Q: What does r2SCAN give for Be on Ga's site in zinc-blende GaSb in F-43m (charge -1, atom: Sb with 1 Be at 2.48 Å and 3 Ga at 2.65 Å, 2.5 Å from the defect)?
A: The Bader charge of Sb (ground state) is -0.60 e and the change in the Bader charge of Sb (from the perfect crystal) is -0.29 e.

Q: What does r2SCAN give for Sb migration by the vacancy mechanism in TaSi2 in P6222 (on Si's site, paired with a vacancy of Si)?
A: The Bader charge of Sb (at the transition state) is -0.44 e, the magnetic moment of Sb (at the transition state) is 0 μB, the relaxation volume (at the transition state) is 10.3 Å³, the shortest Sb-Ta distance (at the transition state) is 2.66 Å and the shortest Sb-Si distance (at the transition state) is 2.68 Å.

Q: What does r2SCAN give for a defect pair of an As-for-Ge substitution and a Sb-for-Ge substitution in rutile GeO₂ in P4₂/mnm (charge 0, atom: Sb with 6 O at 1.91 to 1.97 Å, part of the defect)?
A: The Bader charge of Sb (ground state) is 3.14 e.

Task: estimate the r2SCAN result for vacancy-assisted Sb migration in cubic HfN in Fm3̄m (on N's site, paired with a vacancy of N).
Answer: Bader charge of Sb (at the transition state) -1.49 e, magnetic moment of Sb (at the transition state) 0 μB, relaxation volume (at the transition state) 31.5 Å³, shortest Sb-Hf distance (at the transition state) 2.52 Å and shortest Sb-N distance (at the transition state) 3.03 Å